| compound | symmetry | system | method | average distance between S and its 2 nearest neighbours [Å] | average distance between Se and its 2 nearest neighbours [Å] |
|---|---|---|---|---|---|
| SiGeSe2S2 | P21 | 2 + 2 superlattice | HSE06+D3 | 2.180 | 2.314 |